{"compound": "Ca5Si2O10", "space_group": "P21/c", "system": "(10-3) facet", "method": "DFT-r2SCAN", "surface energy γ [J/m2]": 0.99}
{"compound": "PdRe3Ti4", "space_group": "P4/mmm", "system": "(001) facet", "method": "DFT-r2SCAN", "surface energy γ [J/m2]": 2.63}
{"compound": "AlPdCaSi2", "space_group": "I-4m2", "system": "(103) facet", "method": "DFT-r2SCAN", "surface energy γ [J/m2]": 1.06}
{"compound": "HgOs4Sb12", "space_group": "Im-3", "system": "(100) facet", "method": "DFT-r2SCAN", "surface energy γ [J/m2]": 0.67}
{"compound": "Co4Fe5Si", "space_group": "Cmmm", "system": "(110) facet", "method": "DFT-r2SCAN", "surface energy γ [J/m2]": 2.76}
{"compound": "Al4NiFe3", "space_group": "P4/mmm", "system": "(101) facet", "method": "DFT-r2SCAN", "surface energy γ [J/m2]": 2.16}
{"compound": "InBiO4", "space_group": "P-421m", "system": "(100) facet", "method": "DFT-r2SCAN", "surface energy γ [J/m2]": 1.28}
{"compound": "SnAlLaBaO6", "space_group": "F-43m", "system": "(311) facet", "method": "DFT-r2SCAN", "remark": "may be polar", "surface energy γ [J/m2]": 1.68}
{"compound": "FeTcTi2", "space_group": "P4/mmm", "system": "(221) facet", "method": "DFT-r2SCAN", "surface energy γ [J/m2]": 2.66}
{"compound": "ScIrZn", "space_group": "Cmcm", "system": "(021) surface", "method": "DFT-r2SCAN", "surface energy γ [J/m2]": 1.45}
{"compound": "NiZnP2S6", "space_group": "P21", "system": "(010) facet", "method": "r²SCAN+rVV10", "surface energy γ [J/m2]": 0.15}
{"compound": "AlScO3", "space_group": "P63cm", "system": "(11-20) facet", "method": "DFT-r2SCAN", "surface energy γ [J/m2]": 1.23}
{"compound": "Os3B4", "space_group": "P63/mmc", "system": "(20-21) facet", "method": "DFT-r2SCAN", "surface energy γ [J/m2]": 2.97}
{"compound": "VMg2BiO6", "space_group": "Cmcm", "system": "(130) facet", "method": "DFT-r2SCAN", "surface energy γ [J/m2]": 0.74}
{"compound": "InCoTe2", "space_group": "C2", "system": "(31-1) facet", "method": "r²SCAN+rVV10", "surface energy γ [J/m2]": 0.44}
{"compound": "In2Zr", "space_group": "I41/amd", "system": "(116) facet", "method": "DFT-r2SCAN", "surface energy γ [J/m2]": 0.96}